Calculated properties

| compound | space group | method | result |
|---|---|---|---|
| rhombohedral MoTeS | R3m | r2SCAN+rVV10 | modulus of rigidity 36.6 GPa; Young's modulus E 88.7 GPa; Poisson's ratio (μ) 0.21; ρ 6.65 g cm⁻³; bulk modulus (K) 41.1 GPa; universal anisotropy 2.7 |
| Y3TeI7 | P3m1 | HSE06 | calculated minimum direct band gap 3.00 eV; calculated energy gap including spin-orbit interaction 2.69 eV; calculated minimum vertical band gap in the presence of SOC 2.69 eV |